Calculated properties

* Rb2Zn13Se14 [P-4m2], (001) surface: r2SCAN+rVV10 surface energy 0.18 J/m²
* BiSe2 (bismuth selenide) [C2/m, no. 12]: r2SCAN+rVV10 volume 27.8 Å³ per atom
* Mg3NiO4 (magnesium nickel oxide) [Pm-3m, no. 221]: PET-OMat corrected by r2SCAN+U, by classical dynamics (remark: an upper limit) log10 of O's tracer diffusion coefficient (or its upper limit) at 1200 K with 2% of its sites empty, in dynamics under a potential corrected by DFT -8.31 cm²/s, log ionic conductivity of O (or its upper limit) at 1200 K with 2% of its sites empty -2.82 log₁₀ of S/cm
* Y3BO6 [Pnma], (121) surface: DFT-r2SCAN surface energy 1.24 J/m²
* Al1 F6 N1 Os1 [C2/m, no. 12]: r2SCAN+rVV10 volume 14.8 Å³ per atom
* Li2TaNbO4 (lithium tantalum niobium oxide) [Amm2, no. 38], hydrogen at an interstitial site: the study of a defect (r2SCAN+rVV10, against HSE06's band edges) formation energy of interstitial H⁺ at the valence-band top 1.50 eV, defect's formation energy in mid-gap, under the growth that favours it 2.74 eV
* C1 Si1 [P4_2/mnm, no. 136]: DFT-r2SCAN electron effective mass 0.37 electron masses; vs lab value: C1 Si1 (phase not stated): electron mass 0.6 m_e (mean value)
* Cu2Nb8O21 (copper niobium oxide) [C2/m, no. 12]: DFT-r2SCAN formation energy -2.65 eV per atom
* As1 Ga1 O3 [P6_322, no. 182]: DFT-r2SCAN barrier to sliding 0.91 meV/Å², barrier to sliding, at the harder gap if there are two 0.91 meV/Å²
* Ru2Ga2Ge (ruthenium gallium germanide) [I4mm, no. 107]: DFT-r2SCAN theoretical band gap 0.00 eV
* intermetallic TiZnGa2 [P4/mmm, no. 123]: BEEF-vdW volume 15.5 Å³ per atom
* Ba3Al3As5 [R-3c]: DFT-HSE06 theoretical least direct gap 1.99 eV, theoretical band gap with spin-orbit coupling 1.94 eV
* Li2Te (lithium telluride) [Pnma, no. 62], tellurium-site antimony: r2SCAN+rVV10, against HSE06's band edges defect's donor level, below the conduction-band bottom 2.53 eV, dopant acceptor level above the valence-band top 0.83 eV, defect's deepest level, from the nearer band edge 0.83 eV
* Ca2ErTaO6 (calcium erbium tantalum oxide) [R3, no. 146]: r2SCAN, of the electrons alone, at long wavelengths birefringence 0.085, refractive index 1.936
* ZnBe2S3 [Imm2]: derived from a search for surface states (r2SCAN+rVV10) (remark: may differ on a face or cut of like energy) share of the crystal's semilocal gap that the face keeps 93 %
* Ca7Nb2O12 [P2/c], (10-1) surface: DFT-r2SCAN (remark: perhaps lowered by a distortion) surface energy 1.12 J/m²
* ScAg3Hg2 [C2/m]: DFT-r2SCAN formation energy -0.15 eV per atom
* BiZnO3 (bismuth zinc oxide) [R3, no. 146]: DFT-HSE06 magnetic moment 0.00 μB per atom
* CsCl-type MgRh: DFT-r2SCAN formation energy -0.48 eV per atom
* Rb2NaNbF6 [P21/c]: DFT-r2SCAN theoretical band gap 0.79 eV
* Rh4Pd4Zn6Te [P4mm], (001) surface: DFT-r2SCAN (remark: on the Pd side of (001), with the saddle 0.30 eV below the gas) barrier to splitting gaseous H2 in r2SCAN 0 eV
* intermetallic ThCoNiGa2 [P4/nmm, no. 129]: DFT-r2SCAN density 9.66 g/cm³, energy above competing phases 46 meV/atom, cohesive energy 4.70 eV/atom, states at Fermi level 0.63 per eV per atom
* SrYO (strontium yttrium oxide) [C2/m, no. 12]: r2SCAN+rVV10 magnetic moment 0.00 μB per atom
* intermetallic Pt2ZnGa [I4/mmm, no. 139]: DFT-r2SCAN shear modulus 51 GPa, Young's modulus 139 GPa